* cubic perovskite BaMoO₃, Si_{Mo}, sublattice concentration 1/8: PBEsol+DMFT long-time d-shell moment in the paramagnet (maximum over sites) 1.385 μ_B, largest instantaneous d-shell moment m_inst 2.108 μ_B
* TaFe₄Al₃ (P4/mmm, tetragonal), (110) facet, d_slab = 4.1 Å: PBEsol+DMFT long-time d-shell moment in the paramagnet (maximum over sites) 1.964 μ_B, largest instantaneous d-shell moment m_inst 2.411 μ_B
* Al2CoCu2 (Fmmm): PBEsol+DMFT long-time d-shell moment in the paramagnet (maximum over sites) 0.287 μ_B, largest instantaneous d-shell moment m_inst 1.323 μ_B, quasiparticle mass enhancement factor m*/m_b 1.454
* HfNbPtS6 (P3m1), neutral Pt-on-S antisite (site 6 of 6), 36-atom cell: PBEsol+DMFT long-time d-shell moment in the paramagnet (maximum over sites) 0.258 μ_B, largest instantaneous d-shell moment m_inst 1.692 μ_B